DFT results

GGA-PBEsol run on rhombohedral AgNiF2 (11-20) in R-3m, 8.7 Å slab finished: highest spin moment of any atom = 1.647 μB
GGA-PBEsol run on tetragonal RhCoRu2Hf8 in I4/mmm finished: DOS near E_F (about ±0.4 eV) = 0.963 states/eV per atom, spin polarization near the Fermi level = -2.23 %, highest spin moment of any atom = 0.406 μB, mixing energy relative to Hf4RuRh and Hf4RuCo in the P4/mmm structure = 5.901 meV/atom